Computed values

layered hexagonal (held flat) ZnO with Mg on 33.3% of the cation sites, clamped to the wurtzite phase's (0001) plane at -1% biaxial strain, one quasi-random Zn32Mg16O48 cell by r2SCAN+rVV10 (remark: the same calculation in HSE06 missed its lab check) -> computed E_g (counting any defect levels) 2.44 eV
amorphous In-Zn-O with In:Zn = 2:1, In atom (neighbours O at 2.08, 2.08, 2.16 and 2.29 Å; H at 1.81 Å; nearest metal In at 2.99 Å; 1.81 Å from the defect) at an O vacancy holding one H (charge 0; as H on metal; the missing O was bonded to 3 In; nearest metals In at 1.7 Å, Zn at 2.4 Å, In at 2.5 Å, Zn at 2.5 Å and Zn at 3.2 Å) by r2SCAN (remark: not checked against measurements; a learned potential made the glass; the structure isn't a minimum in HSE06; it may ionize in a larger cell; this method's Ga and In couplings were 30 to 70% too small in two measured radicals; the isotropic part lacks core polarization; this form is never the stable one in HSE06) -> a_iso(¹¹⁵In) -143 MHz, ¹¹⁵In A-tensor principal value (smallest by absolute value) -124 MHz, A_mid(¹¹⁵In) (hyperfine principal value of intermediate magnitude) -150 MHz, principal value of A(¹¹⁵In) with the largest magnitude -156 MHz
Cl_O defect in melt-quenched amorphous InGaZnO4 (quench rate: 3 K/ps), oxygen site, original nearest neighbors: Zn 1.98 Å, In 2.15 Å, In 2.17 Å, In 2.19 Å by DD-PBE0 (remark: a learned potential made the glass; not checked against measurements; one site in one model; includes a lasting rearrangement of the glass) -> transition level (+/−) below E_c -0.58 eV
gaseous Si(NHSiMe3), name: (trimethylsilylamido)silicon by binary-encounter-Bethe (BEB) theory on Hartree-Fock orbitals with an ωB97M-V threshold (remark: not checked against measurements) -> total ionisation cross section σ_ion for 50 eV electrons 17.2 Å², total ionisation cross section σ_ion for 70 eV electrons 17.7 Å², total ionisation cross section σ_ion for 100 eV electrons 16.9 Å², total ionisation cross section σ_ion for 200 eV electrons 12.9 Å², total ionisation cross section σ_ion for 500 eV electrons 7.38 Å², total ionisation cross section σ_ion for 1000 eV electrons 4.42 Å²
the reaction NbBr5* + SiH3* → NbBr4* + SiH3Br* on Si-terminated NbSi2(10-12) by optB88-vdW//rev-vdW-DF2 (remark: the same calculation in rev-vdW-DF2 missed its lab check; the surface itself rearranges; the barrier may be too low, as DFT didn't follow the whole path) -> transition-state energy relative to the separately adsorbed reactants 1.02 eV
amorphous SiO2 with 4.1 OH/nm², reaction [C2H3O2]* + MoCl5 → Cl* + [C2H3O2]MoCl4 at a full inhibitor layer of acetic acid (bound by AcOH + OH* → C2H3O2* + H2O; 3.4 per nm²), less one molecule per cell,, surface cell area 1.45 nm², p = 10 Pa by transition-state theory on r2SCAN+rVV10 (remark: not checked against measurements; an unconfirmed saddle; one patch of a glass that a learned potential made; the slab has a lower form; with estimated vibrations) -> log10 of the frequency factor for reaction of the adsorbed molecule in s⁻¹ at 400 °C 13.2, log k (base 10, k in s⁻¹) for the surface reaction from the adsorbed state at 400 °C 0.4
sinoite (disilicon dinitride oxide), Cu_Si defect, charge -2, spin 1/2, about C1 symmetry, nucleus: Si with 1 O at 1.63 Å and 3 N at 1.65 to 1.74 Å, 2.98 Å from the atom with the most spin by DD-PBE0 on HSE06 geometries -> spin density integrated over the atom's Voronoi cell 0.002 electrons
gas-phase negative ion formation via e⁻ + MoBr5 → MoBr4⁻ + Br by CCSD(T)//ωB97X-D3(BJ) (remark: not checked against measurements; a large triples correction) -> E_th (thermochemical, 0 K) -1.66 eV
rutile TiO2 with 2 Y for Ti and 1 O vacancy in 8 formula units, lowest arrangement found, (110) film clamped to the lattice of MoO2, space group P1 by r2SCAN+rVV10 (remark: not checked against measurements; the rutile cell is partly reconstructed; functionals give different space groups; for one orientation of the dopants) -> effective number of neighbours coordinating yttrium 6.2, Δr_max(Y) from the ideal site 1.49 angstrom, Δr_max(O) from the ideal site 0.99 angstrom
gas-phase reaction CH3CH2C(O)CHCHCCH → CHCCHCHCO + C2H5 by a collision-limit estimate on PBE0-D3(BJ) with Lindemann falloff (remark: not checked against measurements) -> log10 of an upper bound on the rate constant in s⁻¹ at 300 °C, in 100 Pa of N2 -6.5
unmodified copper (100), ordered monolayer of the amine C8H19N (R-NH2 → RNH2*, R = octyl) by BEEF-vdW on rev-vdW-DF2 geometries (remark: not checked against measurements; a small difference, which magnifies errors; at one density or more, not every molecule is bonded to the surface) -> differential reaction energy per molecule from 3.94 to 4.51 molecules/nm² (negative = favorable) -2.1 eV, differential reaction energy per molecule from 4.51 to 5.26 molecules/nm² (negative = favorable) 0.3 eV
gas-phase ion-pair formation e⁻ + GaH3(NHMe2) → GaH3⁻ + HNMe2⁺ + e⁻ by ωB97M-V//ωB97X-D3(BJ) (remark: not checked against measurements) -> E_th (thermochemical, 0 K) 8.97 eV
gas-phase ion-pair formation e⁻ + BMe2(NEtMe) → BMe(NEtMe)⁺ + CH3⁻ + e⁻ by PBE0-D3(BJ)//ωB97X-D3(BJ) (remark: not checked against measurements) -> E_th (thermochemical, 0 K) 9.87 eV
the intermediate in the aqueous oxidation of the Si-Si bond of Si(OH)-Si at a corner of a ten-atom cage cut from silicon and capped with H, as on a (111) face (a cluster model of silicon) by peracetic acid, 3 further explicit waters, etchant at 1 mol/L, multistep oxidation; at this point: adduct by B3LYP-D4/C-PCM -> Si–Si distance to the leaving group 2.482 angstrom
the reaction NiCl* → Ni* + Cl* on Al/Ni-terminated NiAl(110) precovered with 6.4 CH per nm², 0.94 nm² cell by optB88-vdW//rev-vdW-DF2 (remark: the same calculation in rev-vdW-DF2 missed its lab check on clean surfaces' barriers; the surface itself rearranges; the layer rearranges into a lower form than its reference; the layer has a lower arrangement that the search missed; counts from the reactant's rearranged layer) -> activation energy from the adsorbed reactant 0.31 eV
amorphous In-Ga-Zn oxide (In:Ga:Zn = 1:3:2), O atom (bonded to 1 In, 1 Ga and 1 Zn at 1.84 to 2.07 Å), defect-free, quenched sample 4 by HSE06 on r2SCAN geometries (remark: such values missed their lab check; a learned potential made the glass) -> oxygen-17 quadrupolar coupling C_Q 5.20 MHz
amorphous In-Ga-Zn oxide (In:Ga:Zn = 3:1:2), O atom (neighbours Ga at 1.95 Å (which has 5 O), In at 2.05 Å (5 O), In at 2.15 Å (6 O), In at 2.35 Å (4 O); 2.9 Å from the defect) at an O vacancy (charge 0; the missing O was bonded to 3 In and 1 Zn; nearest metals Zn at 1.6 Å, In at 1.9 Å, In at 2.5 Å, In at 2.9 Å and In at 3.1 Å), 1 eV broadening, energy scale calibrated to ZnO's measured peak by LAK with a full core hole on r2SCAN geometries (remark: such values missed their lab check; a learned potential made the glass; it may ionize in a larger cell) -> O K-edge XANES onset energy at σ = 0.25 Mb 531.89 eV, centroid energy of the O K-edge absorption spectrum between 528 and 548 eV 538.56 eV, energy of the 1st of 4 peaks in the oxygen K-edge X-ray absorption spectrum 534.2 eV, energy of the 2nd of 4 peaks in the O K-edge XANES 536.4 eV, oxygen K-edge NEXAFS peak position (3rd peak out of 4) 539.4 eV, position of the 4th of 4 absorption peaks at the O K edge 543.8 eV
gaseous RuBr2(CO)4, name: dibromotetracarbonylruthenium by ωB97X-D3(BJ) -> smallest angle between two Ru–C bonds at the same Ru atom 94 °, ∠(C–Ru–C)_max 167 °
Ni at the Σ11 [1-10] symmetric tilt grain boundary with (113) boundary plane in fcc Rh, substitutional (Rh replaced), solute loading 1.19 atoms per nm² by r2SCAN + Landauer transport (remark: this method missed its lab check on pure metals' clean boundaries; what a magnetic solute adds depends strongly on the functional; the functionals differ on the solute's moment; may not be converged) -> impurity-induced excess boundary resistance (resistance × area) 0.022 fΩ m², AR 0.216 fΩ m², mean reflection coefficient for electrons 33.8 %, area-normalised Landauer conductance, G/A 1.564 ×10¹⁵ S/m²
NH2 on CH2CHCH2-precovered Mo(110) (1.8 CH2CHCH2/nm²), in-plane cell area 1.12 nm² by rev-vdW-DF2 (remark: this method missed its lab check on clean surfaces) -> E_form using NH3 gas and H2 gas as references -1.21 eV, change in adsorption energy relative to the clean surface (positive = weaker binding) 0.03 eV
amorphous phase of AlN, reaction Al-N + HCl → Al-Cl + H-N of one molecule with one Al-N bond, one typical site with d(Al–N) = 1.89 Å, CN(attacked Al) = 4 N, CN(leaving N) = 4 Al, ∠Al–N–Al = 100°, 121° and 122° to this bond by rev-vdW-DF2 on r2SCAN+rVV10 geometries (remark: the same calculation in r2SCAN+rVV10 missed its lab check on reaction energies; a learned potential made the glass; other bonds change too; the search is unsure in glasses with a metal; the molecule falls apart with no barrier; the attacked bond doesn't fully break) -> ΔE_rxn (vs. free molecule + empty glass, negative = favourable) 2.55 eV
amorphous indium gallium zinc oxide with an atomic ratio of In:Ga:Zn = 1:1:4, Zn atom (bonded to 5 O; 4.00 Å from the defect) at an O vacancy holding one H (charge -1; as H on metal; the missing O was bonded to 4 Zn; nearest metals Zn at 1.9 Å, Zn at 2.1 Å, Zn at 2.1 Å, Zn at 2.8 Å and Zn at 3.0 Å) by HSE06 on r2SCAN geometries (remark: such values missed their lab check; a learned potential made the glass; it may ionize in a larger cell; metals trap two of the electrons, and in HSE06 such forms are almost never as stable as charge +1) -> nuclear quadrupole coupling constant C_Q of ⁶⁷Zn -20.0 MHz
amorphous In-Ga-Zn oxide (In:Ga:Zn = 1:1:2), O atom (bonded to 2 Ga and 2 Zn at 1.87 to 2.03 Å), defect-free, quenched sample 1 by r2SCAN with semicore states (remark: such values missed their lab check; a learned potential made the glass) -> oxygen-17 quadrupolar coupling C_Q 3.38 MHz
amorphous phase of GeO2, reaction Ge-O + H2 → Ge-H + H-O of one molecule with one Ge-O bond, one 1.77 Å bond screened for low saddle-point and product energies, nearest neighbours 4 O for the attacked Ge and 2 Ge for the leaving O, whose bond angle is 114° by r2SCAN on r2SCAN+rVV10 geometries (remark: barely checked against measurements; a learned potential made the glass; probably about 0.2 eV too low, to judge by coupled cluster on molecules; reducing the cations instead may be far more favourable) -> barrier height ΔE‡ relative to the infinitely separated molecule and glass 1.44 eV, barrier height from the molecule's lowest-energy configuration adjacent to the bond 1.16 eV
reaction SiHCl3(a) → SiHCl2(a) + Cl(a) on δ-Ni2Si(100), Ni termination, b < a < c axis convention by RPBE//rev-vdW-DF2 (remark: it probably has a faster way to split) -> activation energy from the adsorbed reactant 0.30 eV, TS energy vs. gas-phase reactant -0.32 eV
clean GaN(10-10) surface with an adsorbed Al_4 cluster, lowest-energy structure found, unreacted with the surface by PBEsol (remark: the same calculation in r2SCAN+rVV10 missed its lab check) -> island binding energy per atom with respect to well-separated adatoms (> 0 if bound) 0.68 eV, detachment energy of one atom to an isolated adatom 1.17 eV, energy per metal atom referenced to the bulk phase of the metal 0.17 eV, per-atom atomisation energy of the adsorbed cluster into gas-phase atoms, leaving the clean slab 3.64 eV, energy cost of dividing into two surface-bound clusters with 2 and 2 atoms 1.11 eV
bare (100) face of W, one impact of a neutral 8 eV He atom, incident along the normal, on a line that passes 1.08 Å from W at the top and 1.44 Å from W 1.5 Å below the top, slab at 0 K by r2SCAN molecular dynamics (remark: one trajectory, not a mean) -> maximum helium penetration past the outermost surface atom (negative if short of it) -0.28 angstrom, minimum over time of the distance from the projectile to the nearest W atom 1.40 angstrom, peak recoil kinetic energy of any single W atom in the slab 0.18 eV
gaseous GeCl4(NMe3), name: tetrachloro(trimethylamine)germanium by PBE0-D3(BJ)//ωB97X-D3(BJ) (remark: not checked against measurements) -> vertical IP 10.00 eV, adiabatic ionization energy (cation is a weakly bound complex of fragments) 7.48 eV, vertical EA 0.82 eV, adiabatic electron affinity (AEA) with the anion as a loose complex of fragments 2.05 eV, anion VDE (anion is a weakly bound complex of fragments) 3.16 eV
gas-phase AlF3 + SiH2 → Al(SiH2F)F2 insertion intermediate, S = 0, new bonds formed and old bonds not yet broken by r2SCAN-D4//ωB97X-D3(BJ) (remark: not checked against measurements) -> H − H(separated reactants) at 298 K -155.0 kJ mol⁻¹
amorphous In-Zn-O with In:Zn = 1:1, O atom (bonded to 1 In and 3 Zn; to 2 In and 2 Zn without the defect; 3.82 Å from the defect) at interstitial H (charge -1; as a hydroxyl; nearest metals Zn at 2.5 Å, Zn at 2.6 Å, Zn at 2.7 Å, In at 2.8 Å and Zn at 3.0 Å) by HSE06 on r2SCAN geometries (remark: such values missed their lab check; a learned potential made the glass; it may ionize in a larger cell; metals trap two of the electrons, and in HSE06 such forms are almost never as stable as charge +1; includes a lasting rearrangement of the glass) -> oxygen-17 quadrupolar coupling C_Q -3.13 MHz
gas-phase protolysis Rh(C2H4)2(acac) + HCl → Rh(C2H4)2Cl + Hacac, Hacac: acetylacetone (enol), acac: acetylacetonate by PBE0-D3(BJ)//ωB97X-D3(BJ) (remark: the same calculation in ωB97M-V missed its lab check on activation energies; the saddle lies below the separated products) -> enthalpy of the singlet transition state relative to the separated reactants at 298 K 15.9 kJ mol⁻¹
one Na atom on free-standing graphene bearing a double vacancy with 4 rim substitutions alternating between N and O by rev-vdW-DF2 on r2SCAN+rVV10 geometries (remark: the same calculation in r2SCAN+rVV10 missed its lab check) -> E_sheet + E_free atom − E_sheet+atom at the most stable site 2.44 eV, E_TS − E_free atom for penetration through the sheet -1.32 eV, energy at the most stable site relative to an adatom on the pristine sheet -1.73 eV, energy at the through-sheet saddle point with respect to an adatom on the defect-free sheet -0.61 eV